BaPuO3 (space group Pm-3m) / HSE / calculated band-gap energy 3.5 eV
rhombohedral Al6Si4C7N2 (space group R-3m) / r²SCAN / calculated band-gap energy 0.0 eV
orthorhombic Y3Mg2CoSi3 (yttrium magnesium cobalt silicide) (space group Amm2) / r²SCAN / calculated band-gap energy 0.0 eV
tetragonal Sc2Al intermetallic (space group I4/mcm) / r²SCAN / calculated band-gap energy 0.0 eV
TlInCl2 (space group Pnma) / G0W0 with spin-orbit coupling / calculated band-gap energy 2.9 eV
cubic LiMg2In intermetallic (space group Fm-3m) / r²SCAN / calculated band-gap energy 0.0 eV
β-HgCrO4 / r2SCAN+rVV10 / calculated band-gap energy 1.7 eV
rhombohedral CdHfO3 (cadmium hafnium oxide) (space group R32) / r²SCAN / calculated band-gap energy 3.0 eV
Ni3Zn2Al (space group P4/mmm) / r²SCAN / calculated band-gap energy 0.0 eV
tetragonal ordered Hg0.5Cd0.25Zn0.25Po (space group I-42m) / r2SCAN+rVV10 / calculated band-gap energy 0.0 eV
RbMn2AsS (space group Cmcm) / HSE / calculated band-gap energy 2.2 eV
trigonal NaMg2PBr2 (space group P-3m1) / HSE / calculated band-gap energy 3.3 eV
Ho3Hg (space group P21/m) / r²SCAN (remark: 4f levels left out) / calculated band-gap energy 0.0 eV
CsLuHf2O6 (space group P-1) / HSE / calculated band-gap energy 6.3 eV
orthorhombic K2Zn3SiAs4 (space group C222) / HSE / calculated band-gap energy 0.9 eV
rhombohedral Ba3Ge2O4Te3 (space group R3m) / HSEsol / calculated band-gap energy 2.4 eV; vs measured: band gap 2.08 eV (trigonal)